Relaxed structures from a DFT study of an O vacancy near the interface of amorphous SiO2 on β-Ga2O3(-201)

They can include metastable forms and reference structures, such as a clean host or a free molecule. Learned potentials proposed many of the starting structures, and made any amorphous part.

A periodic cell (Ga60O155Si33, charge +1, net moment 1 μB), relaxed in r2SCAN:
248
Lattice="10.5862 0 0 0.3246 10.5813 0 0 0 27.0751" pbc="T T T"
Ga 6.325 8.969 0.207
Ga 4.138 6.86 0.346
Ga 8.05 0.596 0.455
Ga 10.33 2.849 0.641
Ga 1.817 4.742 0.678
O 3.57 5.165 0.831
O 9.852 1.064 0.876
O 9.029 6.487 1.05
O 5.825 7.307 0.979
O 7.996 9.423 1.001
O 1.498 2.997 1.097
O 2.183 0.307 1.225
O 10.772 8.854 1.288
O 3.038 7.995 1.429
O 7.008 1.68 1.467
O 4.185 2.375 1.489
O 6.35 4.506 1.459
O 9.155 3.81 1.599
O 5.319 9.98 1.636
O 0.91 5.918 1.734
Ga 4.617 4.114 2.215
Ga 9.034 8.374 2.229
Ga 0.137 0.041 2.343
Ga 6.663 6.147 2.294
Ga 5.39 1.25 2.368
Ga 2.53 2.084 2.405
Ga 7.507 3.289 2.372
Ga 3.522 9.602 2.418
Ga 9.762 5.412 2.547
Ga 1.49 7.515 2.478
O 7.433 7.754 3.079
Ga 6.201 9.075 3.103
O 0.831 1.504 3.319
O 9.52 9.992 3.304
O 3.033 3.682 3.391
O 8.005 5.166 3.448
O 5.149 5.717 3.391
O 10.128 7.245 3.418
O 1.716 9.319 3.355
O 3.529 0.739 3.468
O 5.822 2.908 3.482
O 6.343 0.124 3.745
O 8.564 2.234 3.714
O 0.183 4.358 3.781
O 2.388 6.553 3.845
O 4.565 8.611 3.768
Ga 8.04 0.554 4.208
Ga 10.266 2.657 4.205
Ga 1.904 4.824 4.226
Ga 4.131 6.916 4.282
Ga 1.556 9.411 5.237
Ga 3.465 0.903 5.309
Ga 5.623 3.092 5.279
Ga 7.784 5.234 5.279
Ga 9.928 7.331 5.269
O 5.142 1.401 5.908
O 7.294 3.578 5.921
O 9.459 5.671 5.923
O 1.015 7.776 5.889
O 3.245 9.81 5.88
O 0.067 0.034 6.02
O 8.703 8.505 6.039
O 7.882 0.729 6.103
O 2.303 2.113 6.09
O 10.123 2.807 6.09
O 4.458 4.262 6.088
O 1.704 4.904 6.104
O 6.606 6.453 6.055
O 3.863 7.064 6.142
Ga 9.402 10.047 7.034
Ga 0.729 1.558 7.092
Ga 8.361 2.48 7.077
Ga 2.913 3.658 7.121
Ga 10.531 4.537 7.098
Ga 5.06 5.799 7.099
Ga 2.073 6.631 7.073
Ga 7.321 7.814 7.201
Ga 4.075 8.784 7.247
Ga 6.134 0.546 7.255
O 5.48 7.657 8.038
O 7.5 9.657 8.012
O 4.862 10.36 8.034
O 9.512 1.202 8.098
O 3.302 5.418 8.123
O 1.136 3.299 8.159
O 9.001 3.931 8.202
O 0.566 6.046 8.151
O 2.607 8.159 8.188
O 1.728 0.46 8.312
O 6.834 1.954 8.272
O 6.119 4.766 8.336
O 10.376 8.941 8.264
O 3.962 2.598 8.367
O 8.307 6.767 8.368
Ga 10.002 7.25 8.877
Ga 1.457 9.412 8.893
Ga 3.386 0.948 8.981
Ga 5.588 3.134 9.014
Ga 7.814 5.098 8.958
Ga 9.325 1.356 9.948
Ga 7.403 9.821 9.949
Ga 0.945 3.435 10.041
Ga 3.111 5.546 9.982
Ga 5.268 7.686 9.959
O 4.818 5.986 10.449
O 6.998 8.085 10.372
O 9.128 10.243 10.369
O 0.408 1.772 10.569
O 2.633 3.886 10.604
O 4.16 8.941 10.636
O 9.82 7.312 10.713
O 1.288 9.441 10.714
O 5.947 0.393 10.778
O 3.142 1.152 10.783
O 7.655 5.196 10.812
O 2.001 6.785 10.76
O 5.593 3.269 10.854
O 10.347 4.581 10.942
O 8.3 2.295 11.283
Ga 7.969 7.046 11.621
Ga 10.195 9.181 11.623
Ga 0.488 6.183 11.724
Ga 2.681 8.377 11.737
Ga 5.721 4.947 11.831
Ga 1.468 0.712 11.908
Ga 6.414 1.852 11.978
Ga 3.535 2.829 12.026
Ga 8.76 4.144 12.022
Ga 4.645 10.474 11.95
O 8.613 8.671 12.454
O 10.355 0.18 12.64
O 6.352 6.51 12.615
O 2.928 10.012 12.679
O 4.75 1.601 12.782
O 0.679 7.872 12.839
O 1.917 2.316 12.924
O 4.18 4.45 12.851
Ga 9.105 1.415 12.979
O 1.423 5.157 13.022
O 8.957 5.963 12.966
O 3.641 7.294 12.979
O 6.962 3.712 13.177
O 5.687 9.386 13.153
O 7.451 0.754 13.342
O 9.68 3.108 13.37
Ga 3.082 5.716 13.637
Ga 7.458 9.523 13.561
Ga 5.363 7.66 13.714
Ga 0.841 3.545 13.757
Si 8.395 6.588 14.445
Si 0.543 7.901 14.475
O 7.362 7.864 14.535
Si 6.958 3.88 14.84
O 0.853 9.402 14.942
O 1.651 6.868 15.057
O 9.759 7.246 15.061
O 7.765 5.269 15.177
O 4.787 7.251 15.384
O 7.625 2.553 15.508
O 5.464 3.975 15.497
O 0.715 4.203 15.459
O 9.22 0.403 15.591
O 3.12 5.163 15.653
Si 1.482 5.508 15.964
Si 0.449 10.457 16.094
O 1.096 1.168 16.292
Si 8.06 1.266 16.381
O 3.185 2.796 16.422
Si 4.147 4.088 16.411
Si 4.808 8.04 16.755
O 3.863 9.384 16.829
O 6.813 0.345 16.866
O 6.335 8.483 17.144
Si 2.067 2.02 17.305
O 0.925 5.961 17.38
O 0.462 9.565 17.43
O 8.854 1.717 17.703
O 4.448 4.566 17.932
O 4.19 7.135 17.97
Si 6.709 9.8 17.997
O 2.968 1.063 18.216
O 8.011 4.137 18.159
O 1.245 2.965 18.34
Si 3.766 10.12 18.285
O 9.089 6.422 18.664
Si 4.821 5.912 18.8
O 6.42 6.144 18.795
Si 10.709 6.284 18.754
O 5.321 10.146 18.819
Si 8.374 2.726 18.853
Si 0.952 9.218 18.936
O 7.956 9.547 19.011
Si 7.843 5.468 19.075
O 2.544 9.438 19.132
O 0.685 7.675 19.3
O 7.009 2.184 19.551
Si 0.547 3.459 19.732
O 0.478 5.073 19.741
O 9.639 2.847 19.844
O 10.518 10.115 19.834
O 4.25 5.896 20.313
Si 8.969 9.812 20.263
O 7.853 4.983 20.619
O 8.088 0.471 21.111
Si 6.909 1.555 21.055
O 1.294 3.073 21.087
O 5.474 0.855 21.312
O 9.054 8.576 21.311
O 3.285 10.277 21.71
Si 4.346 5.576 21.917
Si 7.262 4.36 21.998
Si 4.086 0.837 22.14
O 3.498 2.317 22.056
O 7.298 2.743 22.074
O 5.693 4.715 22.142
Si 2.291 3.339 22.323
O 2.98 4.799 22.327
O 0.845 8.794 22.517
Si 9.786 8.678 22.762
Si 2.12 9.785 22.794
O 4.482 6.851 22.911
O 8.226 4.941 23.148
O 1.141 0.596 23.262
O 9.271 10.031 23.521
O 9.282 7.369 23.579
O 4.419 0.609 23.711
O 1.492 3.079 23.738
O 3.003 9.207 24.018
Si 8.252 6.225 24.127
O 6.715 6.64 24.31
Si 5.207 7.204 24.341
Si 0.954 1.698 24.405
O 5.523 8.809 24.421
Si 4.368 9.899 24.584
O 9.979 1.573 24.844
Si 9.019 0.225 24.938
O 8.749 5.777 25.587
O 4.295 6.813 25.605
O 7.713 0.713 25.731
O 1.771 1.37 25.787
O 9.92 9.632 25.925
O 4.137 10.352 26.137
O 0.283 7.187 26.323
O 1.816 9.349 26.36
Si 2.313 0.118 26.671
O 0.172 4.598 26.706
Si 9.827 5.995 26.743
Si 0.39 8.741 26.711

A periodic cell (Ga60O155Si33, charge -1, net moment 1 μB), relaxed in r2SCAN:
248
Lattice="10.5862 0 0 0.3246 10.5813 0 0 0 27.0751" pbc="T T T"
Ga 4.148 6.864 0.337
Ga 7.997 0.563 0.409
Ga 10.3 2.856 0.639
Ga 1.805 4.751 0.675
O 9.808 1.073 0.832
O 3.558 5.17 0.822
O 9.012 6.488 1.034
O 5.842 7.219 0.964
O 8.039 9.39 0.958
O 1.467 3.012 1.097
O 2.089 0.323 1.225
O 10.778 8.861 1.272
O 6.963 1.637 1.437
O 3.055 8.008 1.399
O 4.146 2.38 1.487
O 6.328 4.486 1.472
O 5.128 10.139 1.511
O 9.112 3.826 1.57
Ga 6.384 8.859 1.573
O 0.882 5.953 1.687
Ga 4.591 4.094 2.215
Ga 0.175 0.064 2.287
Ga 7.473 3.243 2.32
Ga 9.037 8.447 2.314
Ga 5.336 1.2 2.365
Ga 2.502 2.095 2.41
Ga 6.623 6.122 2.356
Ga 1.497 7.536 2.432
Ga 9.732 5.435 2.521
Ga 3.567 9.604 2.451
O 7.279 7.926 3.025
O 0.811 1.524 3.303
O 1.74 9.312 3.332
O 9.562 10.04 3.29
O 3.006 3.684 3.393
O 7.996 5.247 3.444
O 5.11 5.664 3.409
O 10.099 7.262 3.406
O 3.5 0.751 3.481
O 5.806 2.856 3.466
O 6.366 0.003 3.632
O 8.544 2.256 3.666
O 0.162 4.368 3.735
O 4.637 8.556 3.68
O 2.359 6.543 3.796
Ga 8.016 0.576 4.154
Ga 10.244 2.668 4.197
Ga 1.875 4.823 4.231
Ga 4.093 6.901 4.252
Ga 6.206 9.053 4.652
Ga 1.563 9.415 5.216
Ga 3.434 0.927 5.319
Ga 5.609 3.08 5.262
Ga 7.805 5.198 5.281
Ga 9.977 7.301 5.269
O 3.259 9.809 5.846
O 5.134 1.383 5.874
O 7.293 3.541 5.883
O 9.482 5.644 5.892
O 1.057 7.768 5.864
O 0.088 0.041 6.003
O 6.594 6.365 6.024
O 8.794 8.505 5.997
O 7.895 0.723 6.052
O 2.282 2.132 6.087
O 10.113 2.813 6.072
O 4.444 4.238 6.082
O 1.693 4.909 6.1
O 3.856 7.035 6.111
Ga 7.211 7.926 7.001
Ga 9.418 10.049 7.004
Ga 0.718 1.559 7.085
Ga 8.345 2.472 7.068
Ga 2.905 3.66 7.124
Ga 10.524 4.542 7.109
Ga 5.058 5.78 7.081
Ga 2.078 6.642 7.081
Ga 6.136 0.476 7.196
Ga 4.139 8.777 7.189
O 5.457 7.609 8.036
O 7.555 9.675 8.014
O 9.518 1.21 8.072
O 3.287 5.412 8.118
O 0.538 6.078 8.137
O 4.872 10.348 8.055
O 6.82 1.917 8.227
O 1.123 3.306 8.158
O 8.969 3.959 8.176
O 2.647 8.172 8.158
O 1.728 0.47 8.314
O 6.094 4.747 8.332
O 8.231 6.84 8.266
O 10.393 8.966 8.255
O 3.95 2.598 8.372
Ga 9.925 7.282 8.813
Ga 7.785 5.167 8.9
Ga 1.483 9.402 8.876
Ga 3.395 0.938 8.977
Ga 5.602 3.1 8.998
Ga 9.319 1.372 9.918
Ga 5.267 7.687 9.927
Ga 7.409 9.83 9.918
Ga 0.941 3.429 10.036
Ga 3.114 5.536 9.971
O 6.984 8.104 10.389
O 9.128 10.263 10.387
O 4.811 5.993 10.463
O 0.4 1.77 10.586
O 2.627 3.886 10.617
O 9.805 7.32 10.677
O 4.173 8.936 10.653
O 1.3 9.437 10.707
O 5.958 0.38 10.8
O 3.146 1.15 10.787
O 7.648 5.217 10.785
O 2.019 6.781 10.77
O 5.591 3.257 10.852
O 10.347 4.582 10.942
O 8.293 2.303 11.286
Ga 7.967 7.051 11.601
Ga 10.195 9.187 11.599
Ga 0.479 6.192 11.685
Ga 2.688 8.382 11.728
Ga 5.729 4.947 11.807
Ga 1.472 0.705 11.903
Ga 4.654 10.464 11.946
Ga 6.412 1.846 11.982
Ga 3.542 2.811 12.01
Ga 8.758 4.151 11.995
O 8.628 8.66 12.464
O 6.357 6.498 12.632
O 10.364 0.169 12.654
O 2.933 10.009 12.687
O 4.751 1.592 12.795
O 0.674 7.866 12.831
Ga 9.111 1.421 12.923
O 1.925 2.311 12.934
O 4.192 4.435 12.851
O 1.402 5.17 13.022
O 8.95 5.965 12.96
O 3.638 7.305 13.002
O 6.958 3.713 13.19
O 5.685 9.389 13.18
O 7.465 0.76 13.364
O 9.673 3.114 13.37
Ga 7.465 9.528 13.547
Ga 3.079 5.701 13.573
Ga 0.835 3.544 13.737
Ga 5.369 7.654 13.714
Si 8.392 6.591 14.429
Si 0.539 7.892 14.46
O 7.363 7.865 14.544
Si 6.969 3.886 14.839
O 0.859 9.39 14.946
O 1.649 6.873 15.065
O 9.759 7.241 15.058
O 7.776 5.273 15.187
O 4.806 7.259 15.402
O 7.638 2.567 15.537
O 5.482 3.981 15.525
O 0.736 4.194 15.46
O 9.228 0.386 15.63
O 3.13 5.171 15.68
Si 1.493 5.507 15.953
Si 0.464 10.445 16.092
O 1.114 1.157 16.299
Si 8.076 1.273 16.388
O 3.213 2.792 16.44
Si 4.156 4.101 16.419
Si 4.826 8.048 16.764
O 3.882 9.394 16.846
O 6.82 0.369 16.893
O 6.349 8.495 17.166
Si 2.08 2.02 17.3
O 0.93 5.954 17.378
O 0.499 9.557 17.435
O 8.872 1.719 17.717
O 4.457 4.573 17.95
O 4.212 7.151 17.992
Si 6.722 9.815 18.008
O 2.967 1.065 18.235
O 8.05 4.147 18.169
O 1.254 2.969 18.332
Si 3.781 10.127 18.3
Si 10.728 6.286 18.75
O 9.106 6.437 18.68
Si 4.837 5.918 18.81
O 6.439 6.144 18.802
O 5.335 10.162 18.836
Si 8.403 2.733 18.86
Si 0.978 9.215 18.939
O 7.971 9.554 19.02
Si 7.865 5.475 19.082
O 2.568 9.435 19.152
O 0.711 7.672 19.306
O 7.032 2.204 19.561
Si 0.574 3.463 19.729
O 0.492 5.076 19.745
O 10.542 10.119 19.831
O 9.666 2.849 19.858
O 4.277 5.908 20.329
Si 8.994 9.817 20.262
O 7.87 4.987 20.624
O 8.113 0.479 21.107
Si 6.932 1.563 21.059
O 1.351 3.077 21.068
O 5.497 0.865 21.308
O 9.086 8.575 21.3
O 3.315 10.28 21.709
Si 4.374 5.594 21.936
Si 7.285 4.365 22.008
O 3.528 2.312 22.094
O 7.318 2.747 22.081
Si 4.119 0.828 22.157
O 5.717 4.721 22.151
Si 2.32 3.34 22.329
O 3.012 4.801 22.337
O 0.879 8.798 22.512
Si 9.818 8.673 22.756
Si 2.159 9.781 22.805
O 4.511 6.873 22.918
O 8.264 4.935 23.145
O 1.187 0.595 23.268
O 9.284 10.022 23.495
O 9.323 7.354 23.554
O 4.48 0.572 23.709
O 1.487 3.084 23.72
O 3.052 9.191 24.008
Si 8.279 6.228 24.122
O 6.743 6.65 24.245
Si 0.946 1.705 24.399
Si 5.236 7.208 24.37
O 5.547 8.801 24.536
Si 4.395 9.898 24.631
O 9.959 1.579 24.77
Si 9.009 0.229 24.914
O 8.751 5.78 25.578
O 4.315 6.743 25.593
O 7.696 0.72 25.679
O 1.725 1.4 25.796
O 9.914 9.646 25.901
O 4.096 10.416 26.129
O 0.263 7.203 26.293
O 1.796 9.368 26.324
Si 2.279 0.14 26.68
O 0.163 4.607 26.685
Si 9.822 6.006 26.749
Si 0.376 8.752 26.701

A periodic cell (Ga60O155Si33), relaxed in r2SCAN:
248
Lattice="10.5862 0 0 0.3246 10.5813 0 0 0 27.0751" pbc="T T T"
Ga 4.223 6.961 0.414
Ga 7.986 0.569 0.472
Ga 10.351 2.843 0.653
Ga 1.858 4.777 0.682
O 9.821 1.069 0.868
O 3.601 5.25 0.866
O 9.031 6.427 0.99
O 1.516 3.035 1.105
O 2.091 0.336 1.22
O 5.871 7.425 1.151
O 7.952 9.444 1.161
O 10.769 8.838 1.304
O 6.988 1.755 1.398
O 3.037 8.056 1.404
O 4.165 2.455 1.5
O 6.369 4.571 1.488
O 5.155 10.175 1.546
O 9.188 3.803 1.626
O 0.933 5.938 1.742
Ga 4.631 4.163 2.235
Ga 0.188 0.089 2.311
Ga 5.374 1.258 2.293
Ga 2.53 2.15 2.439
Ga 7.507 3.308 2.354
Ga 6.684 6.177 2.401
Ga 9.064 8.482 2.39
Ga 3.557 9.673 2.423
Ga 9.775 5.438 2.519
Ga 1.521 7.554 2.452
Ga 6.242 9.061 2.589
O 7.481 7.775 3.147
O 0.807 1.572 3.308
O 1.73 9.352 3.349
O 3.036 3.744 3.417
O 10.157 7.258 3.433
O 9.604 10.051 3.378
O 3.452 0.811 3.497
O 5.825 2.925 3.469
O 8.041 5.171 3.471
O 5.175 5.713 3.483
O 6.354 0.069 3.579
O 4.669 8.652 3.649
O 8.526 2.26 3.726
O 0.177 4.414 3.806
O 2.414 6.622 3.847
Ga 7.975 0.563 4.158
Ga 10.232 2.704 4.179
Ga 1.904 4.897 4.215
Ga 4.174 7.022 4.241
Ga 1.566 9.427 5.212
Ga 3.476 0.915 5.311
Ga 5.628 3.108 5.252
Ga 7.801 5.241 5.286
Ga 9.947 7.33 5.275
O 5.161 1.411 5.892
O 7.289 3.594 5.939
O 1.024 7.801 5.906
O 3.258 9.816 5.871
O 0.097 0.041 6.04
O 9.463 5.689 5.961
O 7.876 0.73 6.086
O 2.321 2.123 6.119
O 10.126 2.825 6.085
O 4.476 4.259 6.108
O 1.714 4.932 6.106
O 6.631 6.454 6.08
O 3.887 7.094 6.13
O 8.733 8.505 6.059
Ga 9.418 10.059 7.005
Ga 0.739 1.571 7.076
Ga 8.369 2.488 7.057
Ga 2.924 3.675 7.109
Ga 10.545 4.549 7.098
Ga 5.072 5.812 7.073
Ga 2.089 6.652 7.062
Ga 6.152 0.555 7.229
Ga 7.335 7.827 7.192
Ga 4.089 8.793 7.228
O 5.492 7.674 8.04
O 7.504 9.667 8.011
O 4.874 10.375 8.027
O 9.513 1.212 8.086
O 3.313 5.439 8.117
O 1.138 3.317 8.16
O 9.009 3.935 8.212
O 0.583 6.061 8.163
O 2.626 8.174 8.194
O 1.729 0.483 8.326
O 6.844 1.956 8.274
O 10.375 8.967 8.28
O 3.963 2.619 8.379
O 6.118 4.787 8.35
O 8.306 6.79 8.391
Ga 7.82 5.109 8.946
Ga 10.01 7.266 8.866
Ga 1.466 9.426 8.88
Ga 3.397 0.961 8.967
Ga 5.6 3.143 8.998
Ga 9.32 1.37 9.924
Ga 5.272 7.7 9.942
Ga 7.401 9.837 9.93
Ga 0.943 3.446 10.031
Ga 3.114 5.559 9.966
O 6.993 8.108 10.392
O 9.119 10.266 10.384
O 4.814 6.007 10.458
O 0.396 1.789 10.573
O 2.628 3.906 10.606
O 4.17 8.95 10.644
O 9.825 7.325 10.711
O 1.294 9.452 10.71
O 5.948 0.399 10.781
O 3.144 1.163 10.776
O 5.591 3.277 10.848
O 7.655 5.206 10.809
O 2.012 6.794 10.765
O 10.35 4.592 10.945
O 8.298 2.308 11.272
Ga 7.975 7.055 11.613
Ga 10.198 9.19 11.611
Ga 0.494 6.193 11.714
Ga 2.687 8.387 11.732
Ga 5.723 4.958 11.816
Ga 1.471 0.716 11.891
Ga 4.649 10.48 11.944
Ga 6.411 1.863 11.971
Ga 3.538 2.833 12.007
Ga 8.761 4.154 12.013
O 8.628 8.67 12.465
O 10.362 0.184 12.64
O 6.358 6.512 12.622
O 2.931 10.021 12.677
O 4.749 1.609 12.78
O 4.186 4.452 12.846
O 0.681 7.872 12.837
Ga 9.107 1.423 12.939
O 1.921 2.321 12.914
O 1.421 5.167 13.023
O 8.953 5.966 12.966
O 3.64 7.306 12.988
O 6.959 3.712 13.177
O 5.686 9.396 13.163
O 7.456 0.762 13.333
O 9.677 3.113 13.361
Ga 7.461 9.531 13.548
Ga 3.086 5.716 13.619
Ga 0.84 3.546 13.739
Ga 5.367 7.664 13.714
Si 8.387 6.59 14.439
Si 0.537 7.897 14.469
O 7.36 7.87 14.536
Si 6.953 3.879 14.836
O 0.847 9.398 14.936
O 1.645 6.871 15.063
O 9.755 7.242 15.059
O 7.758 5.27 15.176
O 0.713 4.197 15.447
O 4.791 7.24 15.384
O 7.617 2.551 15.508
O 5.46 3.971 15.503
O 9.203 0.386 15.589
O 3.115 5.158 15.648
Si 1.477 5.503 15.953
Si 0.437 10.451 16.084
O 1.081 1.166 16.278
Si 8.048 1.257 16.371
O 3.177 2.791 16.422
Si 4.138 4.085 16.409
Si 4.801 8.029 16.753
O 3.854 9.373 16.821
O 6.798 0.341 16.861
O 6.325 8.476 17.147
Si 2.051 2.014 17.293
O 0.919 5.942 17.374
O 0.456 9.562 17.421
O 8.843 1.701 17.695
O 4.429 4.561 17.933
O 4.177 7.13 17.969
Si 6.697 9.797 17.994
O 7.976 4.112 18.141
O 2.943 1.049 18.206
O 1.224 2.955 18.327
Si 3.75 10.109 18.277
O 9.073 6.392 18.642
Si 10.695 6.267 18.742
Si 8.351 2.707 18.843
Si 4.805 5.906 18.803
O 6.405 6.136 18.778
O 5.305 10.144 18.81
Si 0.939 9.207 18.927
O 7.943 9.543 19.008
Si 7.822 5.446 19.055
O 2.532 9.419 19.122
O 0.661 7.663 19.282
O 6.992 2.149 19.54
Si 0.528 3.447 19.722
O 0.465 5.061 19.735
O 9.616 2.842 19.83
O 10.506 10.106 19.823
O 4.244 5.895 20.319
Si 8.961 9.797 20.261
O 7.825 4.953 20.592
Si 6.889 1.524 21.049
O 8.081 0.454 21.112
O 1.274 3.047 21.071
O 5.462 0.815 21.307
O 9.049 8.558 21.3
O 3.278 10.239 21.696
Si 4.33 5.554 21.925
O 3.479 2.281 22.018
Si 7.248 4.332 21.981
Si 4.07 0.802 22.136
O 7.27 2.717 22.058
O 5.682 4.694 22.129
Si 2.274 3.301 22.309
O 2.965 4.76 22.305
O 0.845 8.768 22.488
Si 9.791 8.645 22.753
Si 2.119 9.752 22.792
O 4.439 6.807 22.942
O 8.254 4.887 23.102
O 1.141 0.566 23.252
O 9.319 7.309 23.533
O 9.268 9.975 23.536
O 4.385 0.593 23.707
O 1.471 3.043 23.716
O 2.995 9.168 24.009
Si 8.274 6.178 24.078
O 6.729 6.6 24.158
Si 5.237 7.195 24.333
Si 0.932 1.665 24.399
O 5.517 8.805 24.364
Si 4.354 9.877 24.593
O 9.952 1.533 24.811
Si 8.997 0.186 24.954
O 8.777 5.698 25.523
O 7.685 0.667 25.733
O 4.431 6.816 25.666
O 1.739 1.364 25.783
O 9.894 9.614 25.962
O 4.098 10.343 26.12
O 0.274 7.175 26.295
O 1.786 9.346 26.344
Si 2.288 0.11 26.678
O 0.209 4.587 26.69
Si 9.838 5.957 26.702
Si 0.378 8.719 26.73
Ga 7.206 8.173 26.753
